Calculated properties

| Formula | Symmetry | Method | Formation energy [eV per atom] | expt. |
|---|---|---|---|---|
| ThI2F2 | I-42d | r2SCAN+rVV10 | -2.84 | - |
| OsCo2NaO6 | Fdd2 | r2SCAN+U | -1.25 | - |
| arsenic(III) telluride | P21/c | r2SCAN+rVV10 | 0.02 | As2Te3 (C2/m): formation enthalpy = -9 kcal/mol (298 K) |
| BiLuSeS2 | R3m | optB86b-vdW | -1.22 | - |
| LiTbGa6 | Fm-3m | r²SCAN | -0.31 | - |
| LiCaFeF6 | P312 | r²SCAN | -3.29 | - |
| RbCsGeF6 | P3m1 | HSE | -2.87 | - |
| CuKF2 | I41/amd | HSE | -1.98 | - |
| Sr2Mg2Mn2Ge3 | I4mm | r²SCAN | -0.48 | - |
| PaYB8 | Cmmm | r²SCAN | -0.64 | - |
| CoNbO4 | I41md | r²SCAN | -2.17 | - |
| Mg2ZnWO6 | R3 | r²SCAN | -2.47 | - |
| NaLiB2F8 | Ima2 | r2SCAN0 | -3.25 | - |
| Sn4HfLu | I41md | r²SCAN | -0.36 | - |
| TeSCl8 | Fmm2 | r2SCAN+D4 | -0.56 | - |
| GdReB2 | Pnma | r²SCAN | -0.50 | - |
| Ni5O8 | C2/m | r2SCAN+U | -0.88 | - |
| NiFeCaAs2 | I-4m2 | r²SCAN | -0.65 | - |
| epsilon-FeSi | P213 | r²SCAN | -0.28 | formation enthalpy = -80.3 kJ/mol (298 K) |
| C3N4 | I-42m | GGA-PBE | 0.63 | - |
| α-gold monoselenide | - | r2SCAN+rVV10 | -0.08 | AuSe (α, C2/m): formation enthalpy = -1.9 kcal/mol (298 K) |
| CdCuBS3 | P1 | HSEsol | -0.53 | - |
| BaNiF6 | R-3m | r2SCAN+rVV10 | -2.82 | - |
| BeLi2Se2 | P-4m2 | HSE | -1.03 | - |